We ran rev-vdW-DF2 on an R-type WS2 homobilayer midway between the AbA BcB and AbA CaC registries (under a normal load of 4 GPa, stacking sequence read from the bottom, uppercase = anion) (remark: not checked against measurements; sensitive to the choice of valence shells) and found that its total energy (enthalpy under pressure) referenced to AbA BcB stacking is 38.14 meV per unit cell and its spacing of the atomic planes bounding the van der Waals gap is 2.828 Å. We ran HSE06-D3(BJ) on r2SCAN+rVV10 geometries on an R-type MoSe2 homobilayer midway between the AbA BcB and AbA CaC registries (under a normal load of 2 GPa, stacking sequence read from the bottom, uppercase = anion) (remark: not checked against measurements; sensitive to the layer spacing, which this method didn't relax) and found that its total energy (enthalpy under pressure) referenced to AbA BcB stacking is 43.00 meV per unit cell. When parallel-stacked bilayer MoS2 in AbA AbA registry (under a normal load of 1 GPa, stacking sequence read from the bottom, uppercase = anion) is calculated with r2SCAN+rVV10 (remark: not checked against measurements), the total energy (enthalpy under pressure) referenced to AbA BcB stacking is 100.12 meV per unit cell and the spacing of the atomic planes bounding the van der Waals gap is 3.565 Å. When a parallel bilayer of WSe2 with its upper layer shifted 1/6 of the cell's long diagonal from AbA AbA stacking (under a vertical pressure of 2 GPa, sites lettered from the bottom, anions in capitals, AbA BcB is at 1/3) is calculated with r2SCAN+rVV10 (remark: not checked against measurements), the total energy (enthalpy under pressure) referenced to AbA BcB stacking is 81.90 meV per unit cell, the spacing of the atomic planes bounding the van der Waals gap is 3.380 Å and the electrostatic potential difference (vacuum above minus vacuum below) is -13.9 mV. When a parallel bilayer of H-MoTe2 midway between AbA BcB and AbA CaC stacking (under a normal load of 8 GPa, stacking sequence read from the bottom, uppercase = anion) is calculated with DFT (LDA) (remark: not checked against measurements), the total energy (enthalpy under pressure) referenced to AbA BcB stacking is 104.22 meV per unit cell and the spacing of the atomic planes bounding the van der Waals gap is 2.934 Å.